Within r²SCAN+rVV10, a 5-atom Co cluster on bare TiN(100) (unreacted with the surface) (remark: this method missed its lab check) is found to have an energy of the heaped or upright form less the flat-lying form of -0.73 eV.
Within GGA-PBEsol, a 5-atom Au cluster on α-cristobalite SiO2(101) with 4.9 F per nm² (unreacted with the surface) (remark: the same calculation in r2SCAN+rVV10 missed its lab check; the flat form isn't level) is found to have an energy of the heaped or upright form less the flat-lying form of 0.00 eV.